First-principles data

HISS predicts that the (10-10) surface of PtNi2Al3 (P-3m1) (3.6 Å film) (remark: doubtful) has a WF of 4.29 eV.

HSE06 hybrid DFT gives the (100) surface of CaMgZn2Al (I-4m2, no. 119) (8.4 Å thick layer) a WF of 3.41 eV.

HSE06 hybrid DFT gives the (100) surface of Ta4Cr (I4/m, no. 87) (3.6 Å thick layer) (remark: doubtful) a WF of 3.86 eV.

MS1 predicts that the (010) surface of IrTe5 (C2/m, no. 12) (4.1 Å thick layer) has a WF of 4.40 eV.

HSE06 hybrid DFT predicts that the (001) surface of CaIrGaAl (C2/m, no. 12) (14.2 Å thick layer) has a WF of 3.86 eV.

DFT (PBEsol) predicts that the (010) surface of Ca2Pd2Ga (C2/c) (8.5 Å film) has a WF of 3.30 eV.

r2SCAN meta-GGA predicts that the (10-10) surface of Sc4Rh2CoPd (R-3m) (5.2 Å film) has a WF of 3.44 eV.

HSE12 predicts that the (110) surface of D03 Ta3W (Fm-3m, no. 225) (6.9 Å thick layer) has a WF of 4.96 eV.

rev-vdW-DF2 predicts that a (110) surface slab of Sc5NiAg4 (film thickness ~9 Å, plane indexed on the ordered lattice, Au replacing the outermost Ag atoms) has a WF of 3.72 eV.

r2SCAN meta-GGA predicts that the (010) surface of ordered Hf0.5Ti0.5N (Pmmn, no. 59) (6.6 Å thick layer) has a WF of 2.28 eV.

DFT (PBEsol) gives the (11-20) surface of Sc4Au2AgGa (R-3m, no. 166) (4.7 Å thick layer) a WF of 3.78 eV.

r2SCAN meta-GGA predicts that the (10-10) surface of CaTaN2 (R-3m, no. 166) (4.5 Å thick layer) has a WF of 3.00 eV.

HSE06 hybrid DFT gives the (11-20) surface of Co5Pd3 (P3m1, no. 156) (3.9 Å thick layer) (remark: doubtful: the run may have ended in a false, metastable or unconverged electronic or spin state) a WF of 4.38 eV.

r2SCAN meta-GGA predicts that the (11-20) surface of Zr4SnC2Sb (P-6m2, no. 187) (6.7 Å thick layer) has a WF of 3.40 eV.

HSEsol predicts that the (101) surface of Ag9Cu (P4/mmm) (8.5 Å film) has a WF of 4.15 eV.

DFT (PBEsol) gives the (100) surface of Sn3Ge4 (C2/m, no. 12) (H-passivated thin film, t = 14.1 Å) a WF of 4.31 eV.